DFT results

According to SCAN, tetragonal copper gallium oxide (CuGaO₂) in P4mm has a calculated E_g of 0.00 eV. Measurements on CuGaO2 (phase not stated) find an optical gap of 3.6 eV (direct absorption edge, at F and L points). According to PBEsol, trigonal niobium chromium nitride (Nb₇CrN₈) in P-3m1 (keeping the Mo₇CrN₈ lattice) has a calculated E_g of 0.00 eV. At the r2SCAN level, rhombohedral PbGeCSe in R3m (pressurized to 2 GPa) shows a calculated E_g of 0.54 eV. According to PBE, an isolated sheet of ordered Hf₀.₄Zr₀.₆S₂ (both in-plane lattice constants changed by +2.4%) has a calculated E_g of 1.45 eV.